DFT results

hydroxylated α-cristobalite SiO2(101) (single silanols, 4.9 OH/nm²), band of the O-H stretch of OH bonded to Hf (the highest in wavenumber of 3 such; one mode per cell) at the reacting site before the step Hf-O-H* + GaMe3 → Hf-O-GaMe2* + CH4 (earlier: HfCl4 binds at O-H and loses Cl as HCl, then H2O replaces the grafted group's Cl with OH, releasing HCl (three times)), A_cell = 1.6 nm² / DFT (PBEsol) (remark: not checked against measurements; rough, from few k-points) / infrared intensity per cell, sum of the two in-plane polarizations 78 km/mol
OH-functionalized Si(111) surface with one group bonded to each top-layer Si, band of the O-H stretch of OH bonded to Si (one mode per cell) at the reacting site after the step O-H* + MoO2Cl2 → O-MoO2Cl* + HCl, A_cell = 1.2 nm² / DFT (PBEsol) (remark: not checked against measurements; an idealized termination; the product may have lower forms; rough, from few k-points) / infrared intensity per cell, sum of the two in-plane polarizations 130 km/mol
β-Si3N4(0001) covered with OH (6.0 nm⁻²) and NH (6.0 nm⁻²), band of the bend of OH bonded to Si (mixed with the Si-O stretch of OH bonded to Si; the lower in wavenumber of 2 such; one mode per cell) at the reacting site after the step O-H* + HfCl4 → O-HfCl3* + HCl, A_cell = 1.5 nm² / DFT (PBEsol) (remark: not checked against measurements; the product may have lower forms; rough, from few k-points) / infrared intensity per cell, sum of the two in-plane polarizations 580 km/mol
surface-hydroxylated α-Al2O3(0001) with bridge-bonded OH at an areal density of 15.3 nm⁻², band of the bend of OH bonded to two Al (the 3rd highest in wavenumber of 7 such; one mode per cell) at the reacting site before the step O-H* + (O)2MoF4* → (O)3MoF3* + HF (earlier: MoF6 binds at O-H and loses F as HF, then the grafted group loses F as HF to another O-H), A_cell = 1.4 nm² / rev-vdW-DF2 (remark: not checked against measurements) / infrared intensity I⊥ (per cell, field perpendicular to the surface plane) 16 km/mol